Calculated properties

Compound & System & Theory & Remark & Transition level above valence band of amorphous ZrO2 (+4/+3) [eV] \\
\hline
V_O + 2 H near the a-ZrO$_{2}$/a-Al$_{2}$O$_{3}$ interface & 0.1 Å into the amorphous Al2O3 from interface 1 & TASK & one site in one model; a metastable level in HSE06; the passivant doesn't stay bonded at the defect; the defect moves or rebonds away from this site; its depth differs with its charge; the same calculation in HSE06 missed its lab check & 3.59 \\